Simulation summary

Q: What does ωB97M-V/SMD//B3LYP-D4 give for the second intermediate in the aqueous cleavage of the Si-O bond of Si-OH at a corner of the cube Si8O12, whose other corners bear H (a cluster model of SiO2) by HF2⁻ (3 further explicit waters, etchant at 1 mol/L, associative path; at this point: adduct)?
A: The Wiberg bond index of the Si–O bond to the leaving group is 0.42, the IAO net charge q(Si) of the central atom is 1.94 e, the IAO charge on the leaving O is -0.73 e and the WBI of the newly formed Si–F bond is 0.60.

Task: estimate the RPBE//r2SCAN+rVV10 result for the reaction ZrCl4 → ZrCl3* + Cl* (dissociative adsorption) on bare amorphous InGaZnO4 (1.16 nm² cell) (remark: not checked against measurements; one patch of a glass that a learned potential made).
Answer: initial-state adsorption energy ΔE_ads (negative if energetically favourable) -1.52 eV, product energy relative to the isolated reactants -1.11 eV and energy of reaction from the separated reactants to the product, minimized over the sites tried -2.05 eV